DFT results

PBE predicts that TiHf2CN2 [Imm2] (lattice parameters set to Hf2ZrCN2 values) has an electronic DOS in a window of about ±0.2 eV centered on the Fermi energy of 0.351 states/eV per atom. PBE predicts that CaIrO3-type Ga2O3 (remark: doubtful: it includes the strain energy of another functional's geometry) has an E_f of -1.54 eV atom⁻¹. In experiments on Ga2O3 (β, monoclinic, C2/m), the formation enthalpy is -1089.1 kJ/mol. PBEsol predicts that Fe4TaHf [P6_3mc] (+1.5% equibiaxial strain in (0001)) has an electronic DOS in a window of about ±0.4 eV centered on the Fermi energy of 1.057 states/eV per atom, a spin polarisation of the electronic states near the Fermi level of -8.04 % and a highest spin moment of any atom of 1.817 μB. PBE gives SbFeNi2O6 [R3] an E_f of -1.05 eV atom⁻¹.